DFT results

LaGa₂ (P6/mmm), -1.2% biaxial strain in the (11-20) plane
functional: PBEsol
lowest ω_opt(Γ) (< 0 if imaginary): 52.85 cm-1

normal spinel magnesium aluminium oxide
functional: HSE06
remark: doubtful: the k-mesh, or the interpolation on it, may be too coarse
strong-absorption onset (α = 10 μm⁻¹): 7.454 eV

ordered Hg₀.₂Zn₀.₈S₀.₆Se₀.₄ (I4̄m2)
functional: PBEsol
B0: 70 GPa

Nb7Co6 (R-3m), +1.5% uniaxial strain along [11-20]
functional: r2SCAN
lattice parameter along the a axis: 4.960 Å
c-axis length: 25.72 Å
ρ_calc: 9.045 g/cm^3
average nearest-neighbour interatomic distance: 2.526 Å
minimum distance from Nb to its nearest neighbors: 2.495 Å
longest Nb–neighbour distance in the first coordination sphere: 3.171 Å

Ir₈AgAu (P2/m)
functional: PET-OMat-S (machine-learned potential)
B0: 258 GPa

Ti₅ZnGa₂ (I4/mmm)
functional: LDA
remark: doubtful: it includes the strain energy of another functional's geometry
formation energy per atom: -0.32 eV per atom

Ga₄AlB₃Sb₈ (Pmm2)
functional: BLYP
calculated band gap: 0.00 eV

MoIrCo3Ni3 (P-4m2)
functional: WC
D(E) averaged from about 0.2 eV below to about 0.2 eV above EF: 1.243 states/eV per atom
spin polarisation of the electronic states near the Fermi level: -17.26 %
largest single-site spin moment (m_max): 0.863 Bohr magnetons